DFT results

According to r²SCAN+rVV10, a wurtzite-type ZnO(0001) capacitor with C-terminated TiC(111) electrodes at zero bias (8 cation layers, mismatch taken up by straining the rock-salt TiC, abrupt interfaces, no domain walls) (remark: not checked against measurements; the electrode is strained by up to 5.7%; an electrode reconstructed; a band edge is near the Fermi level in r2SCAN+rVV10, so carriers may spill into the film) has an out-of-plane polarization ratio P_mid-film/P_bulk of 103 %.
At the r²SCAN+rVV10 level, ferroelectric orthorhombic (Pca2_1) Hf₀.₅Zr₀.₅O₂(111) sandwiched between short-circuited Ir(111) electrodes (6 cation planes thick, ordered alloy, fcc Ir strained to fit the film, abrupt single-domain model, polarization counted from cubic fluorite, with 1/2 N added for each outermost cation at its top interface, polarized toward the top interface) (remark: not checked against measurements) shows an out-of-plane polarization ratio P_mid-film/P_bulk of 111 %.
At the r²SCAN+rVV10 level, ferroelectric orthorhombic (Pca2_1) ZrO₂(111) sandwiched between short-circuited V(111) electrodes (6-cation-plane slab, vanadium in the bcc structure strained in plane to fit the ferroelectric, abrupt interfaces, no domain walls, polarization taken relative to the cubic CaF2-type phase) (remark: not checked against measurements; an electrode reconstructed) shows an out-of-plane polarization ratio P_mid-film/P_bulk of 105 %.
According to r²SCAN+rVV10, the W/o-HfO₂/W stack in short circuit ((001)-oriented Pca2_1 film, (110)-oriented metal) (8 cation planes thick, bcc W strained to fit the film, abrupt single-domain model, polarization counted from cubic fluorite, with 1/2 O added for each outermost cation at its top interface, polarized away from the top interface) (remark: not checked against measurements) has an out-of-plane polarization ratio P_mid-film/P_bulk of 104 %.
According to r²SCAN+rVV10, a wurtzite Al₀.₆₇Sc₀.₃₃N(0001) film sandwiched between two Pt(111) electrodes under short-circuit boundary conditions (8 cation planes thick, ordered alloy (minority cations in zigzag chains), epitaxially strained fcc Pt, ideally abrupt interfaces, single polar domain, Nb as the top electrode's first atomic plane, P down, away from the top interface) (remark: not checked against measurements; an electrode reconstructed) has an out-of-plane polarization ratio P_mid-film/P_bulk of 107 %.